Crystal & Symmetry & System & Theory & Remark & Result \\
\hline
trigonal GaVC2 & #156 & - & DFT-PBEsol & doubtful & energy of formation 0.44 eV/atom \\
(11$\bar{2}$0) NiCuAl$_3$ surface & P$\bar{3}$m1, #164 & 6.1 Å film & DFT-r2SCAN & - & mean distance to the nearest neighbour 2.410 Å; distance between the film's outermost nuclei 4.372 Å; shortest distance between two atoms 2.356 Å \\